DFT results

Q: What does r2SCAN+rVV10 give for BaTiO₃ perovskite (2 Y_Ti + 1 O vacancy per 8 f.u.) (stress-free P1 structure, lowest-energy arrangement identified) (remark: not checked against measurements)?
A: The largest displacement of O from its ideal site is 0.37 Å.

Task: estimate the DFT-r2SCAN result for an As-for-O substitution in monoclinic hafnium dioxide (O sublattice position coordinated by 4 Hf atoms, mean separation 2.20 Å, total spin magnetization 0 μB (charge state +3), 1 μB (charge state +2), metastable state of the +2 defect) (remark: it has rearranged away from the named sites; one charge is never the lowest (negative U)).
Answer: mass-weighted displacement ΔQ between the charge states (+3/+2) 4.23 amu^½ Å and largest displacement of an atom between the charge states (+3/+2) 0.37 Å

Task: estimate the a collision-limit estimate on r2SCAN-D4//PBE0-D3(BJ) result for the gas-phase reaction MoO2(NMe2)2 → MoO2(NMe2) + NMe2 (remark: not checked against measurements).
Answer: log10 of an upper bound on the high-pressure rate constant in s⁻¹ (200 °C) -14.9, log10 of an upper bound on the high-pressure rate constant in s⁻¹ (300 °C) -8.8 and log10 of an upper bound on the high-pressure rate constant in s⁻¹ (400 °C) -4.5

Task: estimate the r2SCAN+rVV10 result for an inhibitor layer of HCOOH (bound by HCOOH + OH* → CHO2* + H2O) on a-Al₂O₃ slab with 7.2 surface OH per nm² (A = 1.11 nm² per cell) (remark: this method missed its lab check on layers' densities and losses; one patch of a glass that a learned potential made; sensitive to the site; the slab has a lower form).
Answer: reaction energy per added molecule (from 0 to 0.9 per nm²) -0.70 eV, reaction energy per added molecule (from 0.9 to 1.8 per nm²) -0.77 eV, reaction energy per added molecule (from 1.8 to 2.7 per nm²) -0.08 eV, reaction energy per added molecule (from 2.7 to 3.6 per nm²) -0.38 eV, reaction energy per added molecule (from 3.6 to 4.5 per nm²) -0.07 eV and reaction energy per added molecule (from 4.5 to 5.4 per nm²) 0.41 eV

Task: estimate the DFT-r2SCAN result for a Mo interstitial defect in Si (silicon) (most favourable atomic arrangement for each defect charge).
Answer: lowest principal value of the elastic dipole (positive if it expands the crystal) (charge +1, Fermi level at the valence band top) 2.8 eV, middle principal value of the elastic dipole (positive if it expands the crystal) (charge +1, Fermi level at the valence band top) 3.1 eV and highest principal value of the elastic dipole (positive if it expands the crystal) (charge +1, Fermi level at the valence band top) 3.1 eV

Q: What does r2SCAN+rVV10 give for isolated Ir atom on a suspended pristine GaSe monolayer (at the saddle point for penetration through the sheet)?
A: The distance from the sheet's mid-plane is 3.87 Å, the Bader charge of Ir is -0.05 e, the Hirshfeld moment of Ir is 0.85 μB, the net spin moment is 1 μB, the shortest Ir-Se distance is 2.42 Å and the deformation energy of the sheet is 0.39 eV.

Q: What does DFT-r2SCAN give for an In atom (bonded to 6 O; to 5 O without the defect; 2.66 Å from the defect) at interstitial H (charge -1; as H on metal; nearest metals Ga at 1.7 Å, In at 2.0 Å, In at 2.7 Å, Ga at 3.0 Å and In at 3.6 Å) in In-Ga-O in the amorphous phase (In:Ga at. ratio 1:1) (remark: not checked against measurements; a learned potential made the glass; usually not the lowest form at this charge; without the cell's charged background, about 0.2 eV higher per unit of positive charge; with the core hole its sign may differ)?
A: The initial-state In 1s binding-energy shift (relative to its element's mean in the defect-free film) is -0.08 eV and the initial-state In 1s binding-energy shift (relative to the same atom without the defect) is 0.01 eV.

Task: estimate the rev-vdW-DF2//r2SCAN+rVV10 result for an inhibitor layer of hexafluoroacetylacetone (enol) (bound by Hhfac + OH* → C5HO2F6* + H2O) on methylated amorphous SiO2 (a model of SiOCH), with 2.8 Si-CH3 and 1.4 OH per nm² (1.45 nm² cell) (remark: r2SCAN+rVV10 missed its lab check on layers' densities and losses; another form might fill its gaps; one patch of a glass that a learned potential made; the slab may have a lower form; this layer may not form).
Answer: reaction energy per added molecule (from 0 to 0.7 per nm²) 0.21 eV and reaction energy per added molecule (from 0.7 to 1.4 per nm²) 1.07 eV